## monoclinic PbSnSSe (space group #6), 2D slab, 2 layers
r2SCAN+rVV10 results
mean distance to the nearest neighbour: 2.710 Å
height between the outermost atoms: 20.38 Å
mean spacing of the layers: 11.63 Å

## orthorhombic CuGa2AsSe2 (space group #36), (010) surface, 3.4 Å film
PBEsol results
surface energy: 0.33 J/m²

## tetragonal Sc5Sb4S (space group #139), (100) surface, 4.0 Å film
r2SCAN results
density of states within about 0.2 eV of the Fermi level: 0.418 states/eV per atom

## hexagonal manganese palladium phosphide MnPdP (space group #189), neutral Mn vacancy, 27-atom cell, from the pure elements
r2SCAN results
remark: doubtful
formation energy: 0.64 eV